Simulation summary

When Ga6 Ge1 Se9 Sn2 (P31m) is calculated with r2SCAN+rVV10, the calculated Kane energy of the transition across the least direct gap is 2.46 eV.